1. gaseous ReS3, name: rhenium trisulfide: ωB97M-V//ωB97X-D3(BJ) (remark: spin-contaminated) change in the cation's energy on relaxing from the neutral's geometry -0.17 eV
2. gaseous InFI2, name: fluorodiiodoindium: ωB97M-V//ωB97X-D3(BJ) change in the cation's energy on relaxing from the neutral's geometry -0.49 eV, change in the anion's energy on relaxing from the neutral's geometry -1.23 eV
3. gaseous SiH2(CO), name: carbonyldihydridosilicon: ωB97M-V//ωB97X-D3(BJ) change in the cation's energy on relaxing from the neutral's geometry -0.52 eV
4. gaseous SiH2Ph, name: dihydrido(phenyl)silicon: ωB97M-V//ωB97X-D3(BJ) change in the cation's energy on relaxing from the neutral's geometry -0.77 eV, change in the anion's energy on relaxing from the neutral's geometry -0.44 eV
5. gaseous SnClI2, name: chlorodiiodotin: ωB97M-V//ωB97X-D3(BJ) change in the cation's energy on relaxing from the neutral's geometry -0.77 eV, change in the anion's energy on relaxing from the neutral's geometry -0.75 eV
6. gaseous IrCp(chd), name: (1,3-cyclohexadiene)(cyclopentadienyl)iridium: ωB97M-V//ωB97X-D3(BJ) change in the cation's energy on relaxing from the neutral's geometry -0.53 eV
7. gaseous Ru(CO)2(PH3), name: dicarbonyl(phosphine)ruthenium: ωB97M-V//ωB97X-D3(BJ) change in the cation's energy on relaxing from the neutral's geometry -0.26 eV, change in the anion's energy on relaxing from the neutral's geometry -0.23 eV
8. gaseous CoBr(CO)2, name: bromodicarbonylcobalt: ωB97M-V//ωB97X-D3(BJ) change in the cation's energy on relaxing from the neutral's geometry -0.44 eV
9. gaseous SiCl2(NMe3), name: dichloro(trimethylamine)silicon: ωB97M-V//ωB97X-D3(BJ) change in the cation's energy on relaxing from the neutral's geometry -0.79 eV
10. gaseous CoF3, name: cobalt trifluoride: ωB97M-V//ωB97X-D3(BJ) (remark: a ground state's spin is unsure) change in the cation's energy on relaxing from the neutral's geometry -0.10 eV
11. gaseous Ni(PF3)4, name: tetrakis(trifluorophosphine)nickel: ωB97M-V//ωB97X-D3(BJ) change in the cation's energy on relaxing from the neutral's geometry -1.08 eV
12. gaseous GaCl(NH3), name: amminechlorogallium: ωB97M-V//ωB97X-D3(BJ) change in the cation's energy on relaxing from the neutral's geometry -0.70 eV
13. gaseous ZnCl2(PH3), name: dichloro(phosphine)zinc: ωB97M-V//ωB97X-D3(BJ) (remark: DFT may falsely share the charge between the ion's pieces) change in the cation's energy on relaxing from the neutral's geometry (the cation is in loosely held pieces) -0.88 eV
14. gaseous Al(SiMe3)Cl2, name: dichloro(trimethylsilyl)aluminium: ωB97M-V//ωB97X-D3(BJ) change in the cation's energy on relaxing from the neutral's geometry -0.80 eV, change in the anion's energy on relaxing from the neutral's geometry -0.82 eV
15. gaseous Ni(NH2)2, name: diamidonickel: ωB97M-V//ωB97X-D3(BJ) (remark: a ground state's spin is unsure; spin-contaminated) change in the cation's energy on relaxing from the neutral's geometry -0.04 eV
16. gaseous Co(allyl), name: (allyl)cobalt: ωB97M-V//ωB97X-D3(BJ) (remark: spin-contaminated) change in the cation's energy on relaxing from the neutral's geometry -0.16 eV